Simulation summary

diamond-cubic Ge (Fd-3m), In on Ge's site next to a vacancy of Ge, at the measured lattice, charge 0, spin 1/2, about C2h symmetry, nucleus: Ge with 3 Ge at 2.45 to 2.49 Å and 1 In at 2.90 Å, 3.8 Å from the atom with the most spin, mean of 4 alike by HSE06 (remark: probably depends on the cell's size; sensitive to the k-mesh; rough, as it's sensitive to the k-mesh; the isotropic part lacks core polarization) → a_iso(⁷³Ge) -11.9 MHz, ⁷³Ge dipolar hyperfine constant T (A∥ = a_iso + 2T) -1.79 MHz
zinc-blende SiGe, Hg substituting for Si (Hg_Si), an ordered alloy, charge 0, spin 1, about C3v symmetry, nucleus: Ge with 3 Si at 2.36 to 2.39 Å and 1 Hg at 2.59 Å, with the most spin, mean of 3 alike by PBEsol on HSE06 geometries (remark: the ground state is unsure; the isotropic part lacks core polarization) → a_iso(⁷³Ge) -8.15 MHz, ⁷³Ge dipolar hyperfine constant T (A∥ = a_iso + 2T) -4.22 MHz